Calculated properties

Task: estimate the PBE0@PBE result for the zinc-blende Si0.5Ge0.5 (110) surface (7.9 Å film, hydrogen-capped).
Answer: calculated band gap 2.5 eV
In the lab, Si0.5Ge0.5 (alloy, amorphous) shows an optical gap of 1.45 eV (film, hydrogenated a-Si,Ge:H, about 50 at.% Ge, glow discharge, Tauc plot).

Q: What does DFT-LDA give for the tetragonal LaNi2P2 (100) surface (space group #139) (8.0 Å film)?
A: The density of states within about 0.2 eV of the Fermi level is 0.680 states/eV per atom.

Q: What does DFT-LDA give for Ta2NbWO8 (space group Pmmm)?
A: The formation energy is -2.9 eV per atom.

Task: estimate the DFT (PBEsol) result for orthorhombic TiNbSi4 (space group #22).
Answer: lattice constant a 4.783 Å, lattice constant b 8.256 Å, lattice constant c 8.567 Å, density 4.970 g/cm³, mean distance to the nearest neighbour 2.533 Å and shortest distance between two atoms 2.517 Å

Task: estimate the PBEsol+D3 result for monoclinic SiGe2N4 (space group #11) (remark: doubtful: it includes the strain energy of another functional's geometry).
Answer: formation energy -0.5 eV per atom

Task: estimate the DFT (r2SCAN) result for P substituting for B (site 3 of 4) in monoclinic Fe3CoB4 (space group #6) (25% P).
Answer: density of states within about 0.4 eV of the Fermi level 0.597 states/eV per atom, spin polarisation near the Fermi level -28.96 %, net spin moment of the cell 4.75 μB and largest spin moment on one atom 1.834 μB

Task: estimate the PET-OMat-S (machine-learned potential) result for the (100) surface of In2GaAsSb2 (space group Imm2) (8.9 Å film).
Answer: surface energy 0.4 J/m²

Q: What does DFT (PBEsol) give for orthorhombic Hf2GeN2O3 (space group #36) (remark: doubtful)?
A: The hole mass (harmonic mean over directions) is 2.203 m_e.

Task: estimate the WC result for the rhombohedral CoAg (11-20) surface (space group #166) (4.1 Å film).
Answer: calculated band gap 0.0 eV

Task: estimate the WC result for monoclinic ordered Sc0.5In0.125Ga0.25Al0.125N (space group #8).
Answer: volume 11 Å³ per atom

Task: estimate the DFT (r2SCAN) result for HfZr2TiN4 (space group Cmmm) (remark: doubtful: it includes the strain energy of another functional's geometry).
Answer: formation energy -1.9 eV per atom

Q: What does DFT-LDA give for Ni3Zn2Sn2 (space group C2/m)?
A: The volume is 15 Å³ per atom.